Simulation summary

Y$_5$C (space group C2/m, No. 12) by r2SCAN => total magnetic moment per atom 0.00 μB/atom
NaMn$_3$AlO$_8$ (space group P-1, No. 2) by HSE06 => elastic modulus E at the HSE06 level 172 GPa, modulus of rigidity from HSE06 66 GPa, bulk modulus calculated with the HSE06 hybrid functional 141 GPa, specific stiffness (E/ρ) 39.9 GPa cm³/g
Ga$_2$SnVO$_4$ (space group C2/m, No. 12) by r²SCAN+U+rVV10 => mean atomic volume 12.3 Å3/atom
V$_3$NiSb$_5$ (space group P1, No. 1) by r²SCAN+rVV10 => total magnetic moment per atom 0.00 μB/atom
Cd4AlPTe4 (space group P3) by r²SCAN+rVV10 => density ρ 5.39 g cm⁻³, energy above the convex hull of competing phases 56 meV atom⁻¹, cohesive energy (E$_{coh}$) 2.77 eV atom⁻¹
Zn2Co3IrS8 (space group P-43m) by r2SCAN => computed band-gap energy 0.81 eV
PbGe$_3$Se$_4$ (space group Pm-3m, No. 221) by r²SCAN+rVV10 => total magnetic moment per atom 0.00 μB/atom
Al$_2$WO$_5$ (space group P4/mmm, No. 123) by r2SCAN => computed min. direct gap 2.01 eV